BaAgSbSe3 [P21/m], Mg substituting for Sb, 1 in 4 | r²SCAN | substitutional energy: -2.04 eV
Ca₂RhAl₃ [R-3m], substitutional Sr on the Ca site, on 1 of 8 sublattice sites | r²SCAN | substitutional energy: 0.59 eV
D024 TiPt₃ [P6₃/mmc], substitutional Zn on the Pt site (site 2 of 2), on 1 of 24 sublattice sites | SevenNet-l3i5 (machine-learned potential) | substitutional energy: 0.32 eV
Ga₅Al₂Sb₇ [Cm], substitutional Sn on the Ga site (site 5 of 5), on 1 of 15 sublattice sites | PBEsol (remark: doubtful) | substitutional energy: 0.73 eV